Q: What does PBEsol give for strontium magnesium sulfide (Sr5MgS6) [#12] (uniaxial strain ε = -1.2% along [010])?
A: The energy relative to the unstrained structure is 0.884 meV/atom and the uniaxial stress σ (positive in tension) is -0.942 GPa.